Computed values

r²SCAN predicts that tetragonal GaHfS in P4/nmm has an average DOS within approximately ±0.4 eV of the Fermi level of 0.329 states/eV per atom.

HISS predicts that a substitutional boron impurity at the carbon site (site 1 of 2) in trigonal dimolybdenum carbide (Mo2C) in P-31m (1/9 substitution) has an average DOS within approximately ±0.4 eV of the Fermi level of 0.450 states/eV per atom.

GGA-PBEsol predicts that a substitutional yttrium impurity at the tungsten site in monoclinic tungsten diarsenide (WAs2) in C2/m (1/12 substitution) has an average DOS within approximately ±0.4 eV of the Fermi level of 0.397 states/eV per atom.

r²SCAN predicts that a substitutional nitrogen impurity at the oxygen site (next to 1 Ir and 1 W) in monoclinic WIrO5 in Pm (1/20 substitution) has an average DOS within approximately ±0.4 eV of the Fermi level of 0.246 states/eV per atom.